clean Si(001)-2×1, band of the twist of SiH2 bonded to Cl and Si (one mode per cell) at the reacting site after the step SiH3Cl(g) → SiH2Cl* + H* (at the two atoms of one dimer (bare Si and bare Si)), 2.4 nm² cell / rev-vdW-DF2 (remark: not checked against measurements; the product may have lower forms) / infrared intensity (per cell, field normal to the surface) 0.7 km/mol
indium gallium zinc oxide (P2/m, No. 10), nitrogen substitutional on oxygen (N_{O}), Ga and Zn ordered in rows, charge -1, Cs symmetry, atom: the defect's N, with 2 Ga and 2 Zn as neighbours / DFT-r2SCAN / on-site force constant (stiffest axis, with all other atoms held) 26.4 eV/Å² / on-site force constant (middle axis, with all other atoms held) 21.8 eV/Å² / on-site force constant (softest axis, with all other atoms held) 11.2 eV/Å²
α-cristobalite SiO2(101) slab with single (Q3) silanols at a coverage of 4.9 nm⁻², C atom (in a molecule with no bond to the surface; bonded to 3 H and C; C-C 1.51 Å; one of 3 alike) of intact adsorbed Hf(NEtMe)4, surface coverage 0.61 nm⁻² / r²SCAN ΔSCF on r²SCAN+rVV10 geometries (remark: not checked against measurements; at best metastable, as a reacted form is lower) / core-level C 1s binding-energy shift (relative to C bonded to 3 H and C in gaseous Hf(NEtMe)4) -0.24 eV / initial-state part of the C 1s shift (relative to C bonded to 3 H and C in gaseous Hf(NEtMe)4) 0.51 eV / final-state (screening) part of the C 1s shift (relative to C bonded to 3 H and C in gaseous Hf(NEtMe)4) -0.75 eV
In-Zn-O in the amorphous phase (In:Zn at. ratio 2:1), In atom (bonded to 6 O; 2.86 Å from the defect) at interstitial H (charge -1; as a hydroxyl; nearest metals Zn at 2.3 Å, Zn at 2.5 Å, In at 2.7 Å, In at 2.9 Å and In at 2.9 Å) / LAK on r²SCAN geometries (remark: such values missed their lab check, which had only other elements; a learned potential made the glass; it may ionize in a larger cell; metals trap two of the electrons, and in HSE06 such forms are almost never as stable as charge +1; includes a lasting rearrangement of the glass) / quadrupole coupling C_Q of ¹¹⁵In -176 MHz